Calculated properties

crystal & case & method & remark & result \\
\hline
(10$\bar{1}$0) surface of β-Si$_{3}$N$_{4}$ with NH$_{2}$ and NH coverages of 4.5 and 4.5 nm⁻² & Cl atom (bonded to Si; one of 4 alike) of intact adsorbed SiCl4, surface coverage 0.76 nm⁻² & r2SCAN on r2SCAN+rVV10 geometries & - & Bader atomic charge q(Cl) in the electronic ground state -0.75 e; Bader charge on Cl in the core-hole state, including the charge of the hole 0.01 e; gain in QTAIM electron population of the adsorbate due to the core hole (exaggerates the charge transfer) 0.12; range of initial-state Cl 2p3/2 core-level shifts among like atoms (max − min) 0.17 eV \\
clean (010) surface of β-Ga$_{2}$O$_{3}$ & Al atom (in AlCl2; bonded to 2 Cl, and to 2 O of the surface) of reacted AlCl3 (split into AlCl2 (on Ga and O) and Cl (on Ga)), surface coverage 0.73 nm⁻² & PBEsol ΔSCF on r2SCAN+rVV10 geometries & its lab check passed, but had no case like this; the surface is metastable, as it has a lower form; its calibration, in a metal, may not carry over; other products may be lower & Al 2p3/2 binding energy (referenced to the vacuum level of the adsorbate-free surface, calibrated to one measured line) 80.58 eV \\